Computed values

| formula | space group | case | lab value | theory | formation energy [eV per atom] |
|---|---|---|---|---|---|
| Mg₅N₂S₂ | No. 46 | - | - | r2SCAN | -1.15 |
| EuPt2In | Cmcm | - | - | PBE | -0.74 |
| PtS2O7 | Pnc2 | - | - | r²SCAN+rVV10 | -1.02 |
| La₃Ru | No. 62 | - | - | r2SCAN | -0.25 |
| GdH3 | Fm-3m | - | - | r2SCAN | -0.62 |
| Rh₂SF | No. 187 | - | - | PBE | -0.54 |
| Cs5At4Cl | P4/m | no spin | - | r²SCAN+rVV10 | -1.74 |
| SrRh₄P₃ | No. 123 | - | - | r2SCAN | -0.99 |
| Ti2VCo | F-43m | - | - | r2SCAN | 0.02 |
| LiScS₂ | No. 122 | - | - | HSE06 | -1.77 |
| simple cubic Sn | - | - | Sn (grey, Fd-3m): formation enthalpy = -2.1 kJ/mol (relative to white Sn) | r2SCAN | 0.14 |
| Ca₄U₂O₉ | No. 165 | - | - | r2SCAN | -3.44 |